Simulation summary

According to r2SCAN+rVV10, Br2 adsorbed on the clean Cu(111) surface (coverage 1.14 per nm², reacted: split into 2 × Br (on Cu), 1 Br-Br bond opened) has a ΔE_c,nl on adsorption (nonlocal dispersion term) of -0.38 eV.
At the r2SCAN+rVV10 level, atomic H adsorbed on GaN(10-10), with one NH2 on each top Ga and one H on each top N (coverage 1.01 per nm²) (remark: a self-trapped state could be lower; the gap nearly closes, so it's sensitive to the cell and method) shows a ΔE_c,nl on adsorption (nonlocal dispersion term) of -0.07 eV, a zero-point energy change upon adsorption (ΔZPE) of 0.34 eV and a highest normal-mode wavenumber of the adsorbate in the harmonic approximation of 3230 cm⁻¹.
According to r2SCAN+rVV10, SiI4 adsorbed on the clean Rh(111) surface (coverage 1.01 per nm², reacted: split into SiI (on Rh) and 3 × I (on Rh), 3 I-Si bonds opened) has a ΔE_c,nl on adsorption (nonlocal dispersion term) of -1.18 eV.
At the r2SCAN+rVV10 level, atomic H adsorbed on fluorinated β-Ga2O3(010), with 2.9 terminal F and 8.7 bridging F per nm² (θ = 0.73 nm⁻²) (remark: a self-trapped state could be lower; the gap nearly closes, so it's sensitive to the cell and method; the surface is metastable, as it has a lower form) shows a ΔE_c,nl on adsorption (nonlocal dispersion term) of -0.03 eV, a zero-point energy change upon adsorption (ΔZPE) of 0.33 eV and a highest normal-mode wavenumber of the adsorbate in the harmonic approximation of 3540 cm⁻¹.
According to r2SCAN+rVV10, F2 adsorbed on a bare RuAl(110) slab (coverage 1.00 per nm², reacted: split into 2 × F (on Al and Ru), 1 F-F bond opened) has a ΔE_c,nl on adsorption (nonlocal dispersion term) of -0.14 eV.
According to r2SCAN+rVV10, XeF2 on an unpassivated Si(100) wafer surface, p(2×2) with buckled dimers (coverage 0.85 per nm², reacted: split into Xe (unbound) and 2 × F (on Si), 2 Xe-F bonds opened) has a ΔE_c,nl on adsorption (nonlocal dispersion term) of -0.16 eV.
At the r2SCAN+rVV10 level, atomic H adsorbed on bare wurtzite ZnO(10-10) (θ = 0.75 nm⁻²) (remark: a self-trapped state could be lower; the gap nearly closes, so it's sensitive to the cell and method) shows a ΔE_c,nl on adsorption (nonlocal dispersion term) of -0.06 eV, a zero-point energy change upon adsorption (ΔZPE) of 0.31 eV and a highest normal-mode wavenumber of the adsorbate in the harmonic approximation of 3658 cm⁻¹.
According to r2SCAN+rVV10, atomic H adsorbed on hydroxylated hexagonal La2O3(0001), with 10.0 OH per nm² (coverage 0.83 per nm²) (remark: a self-trapped state could be lower; distant slab atoms move, so it may depend on the cell's size; one of several forms of this termination; the surface is metastable, as it has a lower form) has a ΔE_c,nl on adsorption (nonlocal dispersion term) of -0.12 eV, a zero-point energy change upon adsorption (ΔZPE) of 0.31 eV and a highest normal-mode wavenumber of the adsorbate in the harmonic approximation of 2766 cm⁻¹.
According to r2SCAN+rVV10, AlMe2(OiPr) adsorbed on hydroxylated rutile SnO2(110), with 4.7 terminal OH and 4.7 bridging OH per nm² (coverage 0.78 per nm², reacted: AlC5H14O (with H from the surface, on O)) has a ΔE_c,nl on adsorption (nonlocal dispersion term) of -0.51 eV.
At the r2SCAN+rVV10 level, MeOH adsorbed on bare β-Si3N4(0001) (coverage 0.67 per nm², reacted: split into CH3O (on Si) and H (on N), 1 O-H bond opened) (remark: the surface is metastable, as it has a lower form) shows a ΔE_c,nl on adsorption (nonlocal dispersion term) of -0.18 eV.
According to r2SCAN+rVV10, CH3 adsorbed on bare anatase TiO2(101) (coverage 0.86 per nm², intact) (remark: a self-trapped state could be lower; the gap nearly closes, so it's sensitive to the cell and method) has a ΔE_c,nl on adsorption (nonlocal dispersion term) of -0.14 eV, a zero-point energy change upon adsorption (ΔZPE) of 0.24 eV and a highest normal-mode wavenumber of the adsorbate in the harmonic approximation of 3090 cm⁻¹.
At the r2SCAN+rVV10 level, SiH4 adsorbed on bare TiN(111), ending in Ti (coverage 1.08 per nm², reacted: split into SiH2 (on Ti) and 2 × H (on Ti), 2 Si-H bonds opened) (remark: the slab's magnetism is unchecked; the slab's magnetism is probably much exaggerated) shows a ΔE_c,nl on adsorption (nonlocal dispersion term) of -0.25 eV.
At the r2SCAN+rVV10 level, GeCl4 adsorbed on the clean Mo(110) surface (coverage 0.89 per nm², reacted: split into Ge (on Mo) and 4 × Cl (on Mo), 4 Ge-Cl bonds opened) shows a ΔE_c,nl on adsorption (nonlocal dispersion term) of -0.81 eV.
At the r2SCAN+rVV10 level, XeF2 adsorbed on bare NiSi(010), in the setting Pnma, whose b is the shortest axis (coverage 0.89 per nm², reacted: split into Xe (on Ni) and 2 × F (on Si), 2 Xe-F bonds opened) (remark: the thin slab distorts; the surface is metastable, as it has a lower form) shows a ΔE_c,nl on adsorption (nonlocal dispersion term) of -0.26 eV.
At the r2SCAN+rVV10 level, TMIn adsorbed on the clean Ru(0001) surface (coverage 0.99 per nm², reacted: split into InCH3 (on Ru) and 2 × CH3 (on Ru), 2 In-C bonds opened) shows a ΔE_c,nl on adsorption (nonlocal dispersion term) of -0.72 eV.
According to r2SCAN+rVV10, B2H6 adsorbed on the clean Co(0001) surface (coverage 1.19 per nm², reacted: split into B2H5 (on Co) and H (on Co), 2 B-H bonds opened) has a ΔE_c,nl on adsorption (nonlocal dispersion term) of -0.38 eV.
According to r2SCAN+rVV10, CF2 adsorbed on hydroxylated bixbyite In2O3(111), with 3.4 bridging OH per nm² (coverage 0.56 per nm², intact) (remark: electrons probably enter the slab's conduction band, so it's sensitive to the cell and method; a lower structure may have been missed; a bond of the surface opens) has a ΔE_c,nl on adsorption (nonlocal dispersion term) of -0.21 eV, a zero-point energy change upon adsorption (ΔZPE) of 0.15 eV and a highest normal-mode wavenumber of the adsorbate in the harmonic approximation of 1198 cm⁻¹.
According to r2SCAN+rVV10, F2 on Ge(100)-(2×1) with each dimer atom capped by a single H (coverage 0.78 per nm², reacted: split into HF (with H from the surface, unbound) and F (on Ge), 1 F-F bond opened) has a ΔE_c,nl on adsorption (nonlocal dispersion term) of -0.10 eV.
According to r2SCAN+rVV10, F2 on an AlN(0001) slab with NH2 on three out of four top Al atoms and NH3 on the others (coverage 1.00 per nm², reacted: split into HF (with H from the surface, unbound) and F (on Al), 1 F-F bond opened) (remark: the slab has an unscreened polarization field) has a ΔE_c,nl on adsorption (nonlocal dispersion term) of -0.09 eV.
According to r2SCAN+rVV10, HF(ads) on bare α-phase Al2O3(1-102) (coverage 0.82 per nm², reacted: split into F (on Al) and H (on O), 1 F-H bond opened) has a ΔE_c,nl on adsorption (nonlocal dispersion term) of -0.09 eV.
According to r2SCAN+rVV10, Cl2 adsorbate on a clean CoSi2(111) substrate ending in a Si/Co/Si trilayer (coverage 0.91 per nm², reacted: split into 2 × Cl (on Co and Si), 1 Cl-Cl bond opened) has a ΔE_c,nl on adsorption (nonlocal dispersion term) of -0.28 eV.
According to r2SCAN+rVV10, atomic hydrogen on clean a-InGaZnO4 (θ = 0.86 nm⁻²) (remark: a self-trapped state could be lower; the gap nearly closes, so it's sensitive to the cell and method; one small patch, and a learned potential made the glass) has a ΔE_c,nl on adsorption (nonlocal dispersion term) of -0.08 eV, a zero-point energy change upon adsorption (ΔZPE) of 0.32 eV and a highest normal-mode wavenumber of the adsorbate in the harmonic approximation of 3323 cm⁻¹.
According to r2SCAN+rVV10, atomic H adsorbed on hydroxylated MgO(111), with 13.1 bridging OH per nm² (θ = 1.09 nm⁻²) (remark: the program warned about an electronic state; a self-trapped state could be lower; the gap nearly closes, so it's sensitive to the cell and method) has a ΔE_c,nl on adsorption (nonlocal dispersion term) of -0.12 eV, a zero-point energy change upon adsorption (ΔZPE) of 0.31 eV and a highest normal-mode wavenumber of the adsorbate in the harmonic approximation of 3213 cm⁻¹.
According to r2SCAN+rVV10, GeCl4 adsorbed on bare W(110) (coverage 0.88 per nm², reacted: split into GeCl (on W) and 3 × Cl (on W), 3 Ge-Cl bonds opened) has a ΔE_c,nl on adsorption (nonlocal dispersion term) of -0.79 eV.
According to r2SCAN+rVV10, adsorption of F2 on Ta-terminated θ-TaN(0001) (bare) (coverage 1.12 per nm², reacted: split into 2 × F (on Ta), 1 F-F bond opened) (remark: the surface is metastable, as it has a lower form) has a ΔE_c,nl on adsorption (nonlocal dispersion term) of -0.19 eV.
At the r2SCAN+rVV10 level, SiH2Cl2 adsorbed on the clean Ti(0001) surface (coverage 0.84 per nm², reacted: split into SiH (on Ti), H (on Ti) and 2 × Cl (on Ti), 1 Si-H and 2 Si-Cl bonds opened) (remark: the slab's magnetism is unchecked; the slab's magnetism is probably much exaggerated) shows a ΔE_c,nl on adsorption (nonlocal dispersion term) of -0.44 eV.
At the r2SCAN+rVV10 level, SiH4 adsorbed on the clean Ir(111) surface (coverage 0.98 per nm², reacted: split into SiH (on Ir) and 3 × H (on Ir), 3 Si-H bonds opened) shows a ΔE_c,nl on adsorption (nonlocal dispersion term) of -0.33 eV.
At the r2SCAN+rVV10 level, the HBr/monoclinic HfO2(001) adsorption system, bare surface (coverage 0.95 per nm², reacted: split into Br (on Hf) and H (on O), 1 Br-H bond opened) (remark: the surface is metastable, as it has a lower form) shows a ΔE_c,nl on adsorption (nonlocal dispersion term) of -0.22 eV.
At the r2SCAN+rVV10 level, H2S adsorption on clean P4_2/mnm GeO2(110) (coverage 0.93 per nm², reacted: split into SH (on Ge) and H (on O), 1 S-H bond opened) shows a ΔE_c,nl on adsorption (nonlocal dispersion term) of -0.23 eV.